1. Be3ZnTe3S [Imm2], Cm order with 42% unlike pairs: GLLB-SC CBM effective mass 0.27 mₑ
2. C$_{10}$H$_6$Se$_2$ [P$\bar{1}$, no. 2], at 0.5 gigapascals: HSE06+D3 CBM effective mass 1.31 mₑ
3. ordered Bi$_2$S$_{0.5}$Te$_{2.5}$ [Cm, no. 8], strained +1.5% in shear between [010] and [001]: r²SCAN+D3(BJ) CBM effective mass 0.17 mₑ
4. Sb$_2$SO$_6$ [Ccce, no. 68]: PBEsol CBM effective mass 0.65 mₑ
5. PtNiO$_4$ [P$\bar{3}$m1, no. 164], uniaxially strained by -3% along [0001]: rVV10 (remark: doubtful: the gap is so narrow that the bands may be inverted) CBM effective mass 1.15 mₑ
6. C20H14MnS10 [P-1]: HSE06 (remark: doubtful: the gap is so narrow that the bands may be inverted) CBM effective mass 0.59 mₑ
7. CsGeO$_6$Cl [P312, no. 149], uniaxially strained by +0.8% along [11$\bar{2}$0]: PBEsol CBM effective mass 0.71 mₑ
8. Bi$_2$Te$_3$ [P$\bar{3}$m1, no. 164], +2% equibiaxial strain in (0001): r²SCAN+D3(BJ) CBM effective mass 0.13 mₑ [lab value: unstrained Bi2Te3 (tetradymite, R-3m): electron mass = 0.58 m_e (density-of-states)]
9. Zn$_5$MgS$_6$ [C222, no. 21], uniaxially strained by -3% along [001]: WC CBM effective mass 0.18 mₑ
10. CO [Pnma, no. 62]: HSE06+D3 CBM effective mass 1.43 mₑ
11. Cl [Cmce, no. 64], at 6 gigapascals: vdW-DF-cx CBM effective mass 4.40 mₑ
12. scheelite SrWO4 [I41/a], +3% uniaxial strain along [110], other dimensions held: r2SCAN CBM effective mass 2.86 mₑ
13. ordered PbSe$_{0.6}$Te$_{0.4}$ [R$\bar{3}$m, no. 166]: PBEsol CBM effective mass 0.11 mₑ
14. CdCs$_2$GeO$_4$ [I$\bar{4}$, no. 82]: r2SCAN CBM effective mass 0.38 mₑ
15. LiScO2 [R-3m]: r2SCAN CBM effective mass 0.60 mₑ
16. ordered Cs$_{0.4}$Na$_{0.6}$Br [C2/m, no. 12], using the Rb$_2$Na$_3$Br$_5$ cell parameters: SCAN CBM effective mass 0.36 mₑ
17. MnSrSO$_6$ [P312, no. 149]: PBEsol CBM effective mass 1.24 mₑ
18. RhCaO$_6$Br [P312, no. 149]: r2SCAN (remark: doubtful: two programs disagree under PBEsol) CBM effective mass 1.76 mₑ
19. TlGeBiI$_6$ [P312, no. 149], using the CsGeBiI$_6$ cell parameters: PBEsol CBM effective mass 0.32 mₑ
20. Xe [Im$\bar{3}$m, no. 229]: LDA (VWN) CBM effective mass 0.45 mₑ
21. NaLiSc2S4 [P3m1], -4.5% biaxial strain in the (0001) plane, other dimensions held: MS2 CBM effective mass 0.69 mₑ
22. Al$_2$Ga$_3$N$_3$P$_2$ [Cm, no. 8]: r2SCAN CBM effective mass 0.21 mₑ
23. Sn$_3$Hf$_2$S$_6$Se$_4$ [P3m1, no. 156]: r²SCAN+rVV10 CBM effective mass 0.52 mₑ
24. Sn$_2$TeO$_6$ [P$\bar{3}$1m, no. 162]: LDA (remark: doubtful) CBM effective mass 1.47 mₑ